Calculated properties

Calculations on (Ca, Ti)-codoped w-AlN with Ca on 12.5% and Ti on 12.5% of cation sites (stress-free, one quasi-random Al36Ca6Ti6N48 cell, uniform polarization reversal through the layered hexagonal structure) with r²SCAN+rVV10 yield a mean anion displacement relative to the cations of 1.138 Å and a Z* of an anion averaged over its travel of -3.04 e. Calculations on Ce-doped o-HfO₂ (Pca2₁) at 6.25% of the cation sites, with the dopants layered in successive adjacent cation planes perpendicular to b (stress-free, Hf30Ce2O64 cell, uniform polarization reversal with the polar and spacer layers swapping roles) with r²SCAN+rVV10 yield a mean anion displacement relative to the cations of 0.563 Å and a Z* of an anion averaged over its travel of -1.94 e. Calculations on boron-doped ZrO₂ in the polar Pca2_1 phase, B on 12.5% of cation sites with compensating V_O on 3.12% of O sites (stress-free, one quasi-random Zr28B4O62 cell, uniform polarization reversal through the tetragonal structure) with r²SCAN+rVV10 (remark: the polar phase is strongly distorted; the tetragonal structure is distorted) yield a mean anion displacement relative to the cations of 0.440 Å and a Z* of an anion averaged over its travel of -1.96 e. With r²SCAN+rVV10, we obtain for HfO₂:Si (Pca2₁, Si on 6.25% of cation sites) (stress-free, one quasi-random Hf30Si2O64 cell, uniform polarization reversal through the tetragonal structure) (remark: the tetragonal structure is distorted) a mean anion displacement relative to the cations of 0.456 Å and a Z* of an anion averaged over its travel of -1.92 e. With r²SCAN+rVV10, we obtain for polar orthorhombic (Pca21) ZrO2 with La on 3.12% of the cation sites, Y on 3.12% of the cation sites and compensating vacancies on 1.56% of the O sites (stress-free, one quasi-random Zr30LaYO63 cell, uniform polarization reversal with the polar and spacer layers swapping roles) a mean anion displacement relative to the cations of 0.525 Å and a Z* of an anion averaged over its travel of -1.97 e. Calculations on polar orthorhombic (Pca21) ZrO2 with Mg on 3.12% of the cation sites and compensating vacancies on 1.56% of the O sites ((001) film at -2% biaxial strain, one quasi-random Zr31MgO63 cell, uniform polarization reversal with oxygen crossing the cation planes, through Pbcm) with r²SCAN+rVV10 yield a mean anion displacement relative to the cations of 0.690 Å and a Z* of an anion averaged over its travel of -1.94 e. With r²SCAN+rVV10, we obtain for polar orthorhombic HfO₂ (space group Pca2_1) with 6.25% of the cations replaced by Al and 6.25% by Nb (stress-free, one quasi-random Hf28Al2Nb2O64 cell, uniform polarization reversal with the polar and spacer layers swapping roles) a mean anion displacement relative to the cations of 0.514 Å and a Z* of an anion averaged over its travel of -1.96 e. With r²SCAN+rVV10, we obtain for HfO₂:Si (Pca2₁, Si on 6.25% of cation sites) ((111) film at -1% biaxial strain, one quasi-random Hf30Si2O64 cell, uniform polarization reversal through the tetragonal structure) (remark: the tetragonal structure is distorted) a mean anion displacement relative to the cations of 0.428 Å and a Z* of an anion averaged over its travel of -1.92 e. Calculations on Pca2₁ Hf₀.₇₅Zr₀.₂₅O₂ (stress-free, one quasi-random Hf24Zr8O64 cell, uniform polarization reversal through the tetragonal structure) with r²SCAN+rVV10 yield a mean anion displacement relative to the cations of 0.573 Å and a Z* of an anion averaged over its travel of -1.95 e. With r²SCAN+rVV10, we obtain for polar orthorhombic (Pca21) HfO2 with Al on 18.8% of the cation sites and compensating vacancies on 4.69% of the O sites (stress-free, one quasi-random Hf26Al6O61 cell, uniform polarization reversal with oxygen crossing the cation planes, through Pbcm) (remark: the polar phase is strongly distorted) a mean anion displacement relative to the cations of 0.900 Å and a Z* of an anion averaged over its travel of -2.01 e. With r²SCAN+rVV10, we obtain for polar orthorhombic (Pca21) HfO2 with Gd on 6.25% of the cation sites, Sc on 6.25% of the cation sites and compensating vacancies on 3.12% of the O sites (stress-free, one quasi-random Hf28Gd2Sc2O62 cell, uniform polarization reversal through the tetragonal structure) a mean anion displacement relative to the cations of 0.495 Å and a Z* of an anion averaged over its travel of -1.96 e. Calculations on strontium-doped HfO₂ in the polar Pca2_1 phase, Sr on 3.12% of cation sites with compensating V_O on 1.56% of O sites ((001) film at +1% biaxial strain, one quasi-random Hf31SrO63 cell, uniform polarization reversal with the polar and spacer layers swapping roles) with r²SCAN+rVV10 yield a mean anion displacement relative to the cations of 0.520 Å and a Z* of an anion averaged over its travel of -1.91 e. With r²SCAN+rVV10, we obtain for layer-doped Pca21 HfO₂ (La cation fraction 6.25%, adjacent cation planes parallel to the ab plane filled in succession, charge compensated by vacancies on 1.56% of the O sublattice) (stress-free, Hf30La2O63 cell, uniform polarization reversal with oxygen crossing the cation planes, through Pbcm) a mean anion displacement relative to the cations of 0.662 Å and a Z* of an anion averaged over its travel of -2.05 e. With r²SCAN+rVV10, we obtain for HfO₂:Ce (Pca2₁, Ce on 18.8% of cation sites) (stress-free, one quasi-random Hf26Ce6O64 cell, uniform polarization reversal with oxygen crossing the cation planes, through Pbcm) a mean anion displacement relative to the cations of 0.771 Å and a Z* of an anion averaged over its travel of -2.05 e. With r²SCAN+rVV10, we obtain for polar orthorhombic (Pca21) ZrO2 with V on 12.5% of the cation sites and compensating vacancies on 3.12% of the cation sites (stress-free, one quasi-random Zr27V4O64 cell, uniform polarization reversal through the tetragonal structure) (remark: the tetragonal structure is distorted) a mean anion displacement relative to the cations of 0.427 Å and a Z* of an anion averaged over its travel of -1.90 e. Calculations on wurtzite GaN with In on 33.3% of the cation sites ((0001) film at -2% biaxial strain, one quasi-random Ga32In16N48 cell, uniform polarization reversal through the layered hexagonal structure) with r²SCAN+rVV10 yield a mean anion displacement relative to the cations of 1.393 Å and a Z* of an anion averaged over its travel of -2.91 e.